DFT results

r2SCAN with HSE06 band edges + a polaron self-interaction correction predicts that Ca substituting for Sc in C-type Sc2O3 (8a site, CN = 6 (O), d_avg = 2.12 Å) (remark: a charge may not be stable; the host's gap may be too narrow; the carriers probably lie mostly on the host's atoms; this method missed its lab check) has a trap level Et − Ev (0/-1) of 0.89 eV and a trap depth Ec − Et (0/-1) of 4.81 eV.
HISS predicts that Au substituting for Zn in zinc-blende ZnS (space group F-43m) (total magnetic moment 1 μB for q = 0 and 0 μB for q = -1) (remark: this method missed its lab check) has a trap level Et − Ev (0/-1) of 1.19 eV and a trap depth Ec − Et (0/-1) of 2.73 eV. In the lab, ZnS (phase not stated) shows a defect level above the valence band of 1200 meV (for Au, acceptor).
r2SCAN with HSE06 band edges gives Bi on Be's site in wurtzite BeO (space group P63mc) (remark: spin-orbit coupling matters here, and is left out; an unsure finite-size correction; the host's gap may be too narrow) a trap level Et − Ev (+3/+2) of 1.03 eV, a trap depth Ec − Et (+3/+2) of 8.53 eV, a trap level Et − Ev (+2/+1) of 1.98 eV, a trap depth Ec − Et (+2/+1) of 7.58 eV, a trap level Et − Ev (-2/-3) of 8.08 eV and a trap depth Ec − Et (-2/-3) of 1.49 eV.
HSE06 hybrid DFT predicts that W substituting for Zn in ordered Mg0.5Zn0.5Se (space group P-4m2) (ordered alloy) (remark: spin-orbit coupling matters here, and is left out; less sure for a partly filled d or f shell; the host's gap may be too narrow) has a trap level Et − Ev (+2/+1) of 1.32 eV, a trap depth Ec − Et (+2/+1) of 1.62 eV, a trap level Et − Ev (+1/0) of 2.07 eV, a trap depth Ec − Et (+1/0) of 0.87 eV, a trap level Et − Ev (0/-1) of 2.79 eV and a trap depth Ec − Et (0/-1) of 0.15 eV.